gas-phase dissociation AsH(OiPr)2⁻ → As(OiPr)2⁻ + H by ωB97M-V//ωB97X-D3(BJ) (remark: not checked against measurements) -> energy change on dissociation at 0 K 1.93 eV
gas-phase dissociation Ti(SiH3)(NMe2)3⁺ (rearranged) → Ti(SiH3)(NMe2)2⁺ (rearranged) + NMe2 by ωB97M-V//ωB97X-D3(BJ) (remark: not checked against measurements; a ground state's spin is unsure) -> energy change on dissociation at 0 K 3.58 eV
gas-phase dissociation Hf(SiCl3)(NMe2)3⁻ → Hf(SiCl3)(NMe2)2 + NMe2⁻ by ωB97M-V//ωB97X-D3(BJ) (remark: not checked against measurements) -> energy change on dissociation at 0 K 4.53 eV
gas-phase dissociation Hf(GeH3)(NMe2)3⁻ → Hf(GeH3)(NMe2)2 + NMe2⁻ by ωB97M-V//ωB97X-D3(BJ) (remark: not checked against measurements; the ion is at best metastable; a dipole-bound anion wouldn't show in this basis) -> energy change on dissociation at 0 K 3.73 eV
gas-phase dissociation PdCl2(cod)⁻ (rearranged) → PdCl(cod) + Cl⁻, cod: 1,5-cyclooctadiene by ωB97M-V//ωB97X-D3(BJ) (remark: not checked against measurements) -> energy change on dissociation at 0 K 1.36 eV
gas-phase dissociation Y(NH2)(NEtMe)2⁻ → Y(NH2)(NEtMe)⁻ + NEtMe by ωB97M-V//ωB97X-D3(BJ) (remark: not checked against measurements) -> energy change on dissociation at 0 K 3.10 eV
gas-phase dissociation Zr(OMe)4(OMe2)⁺ → Zr(OMe)3(OMe2) + OCH3⁺ (rearranged) by ωB97M-V//ωB97X-D3(BJ) (remark: not checked against measurements) -> energy change on dissociation at 0 K 3.92 eV
gas-phase dissociation La(vinyl)3⁺ (rearranged) → La(vinyl)2⁺ + C2H3 by ωB97M-V//ωB97X-D3(BJ) (remark: not checked against measurements) -> energy change on dissociation at 0 K 3.48 eV